Calculated properties

r²SCAN ΔSCF on r²SCAN+rVV10 geometries run on clean (100) facet of the cubic polymorph of TaN (distorted structure), surface Ta atom (bonded to 5 N, and to N of the adsorbate; 0.5 Å below the adsorbate-free surface's top heavy atom; one of 3 alike) beside intact adsorbed ZrCp(NMe2)3, adsorbed at a surface density of 0.65 × 10¹⁴ per cm² (remark: its lab check passed, but had no case like this; the thin slab distorts; the surface is metastable, as it has a lower form; the slab is probably too thin, so it may be 0.4 eV off) finished: core-level Ta 4f7/2 binding-energy shift (relative to the substrate's own line) = -0.08 eV, initial-state part of the Ta 4f7/2 shift (relative to the substrate's own line) = -0.18 eV, final-state (screening) part of the Ta 4f7/2 shift (relative to the substrate's own line) = 0.10 eV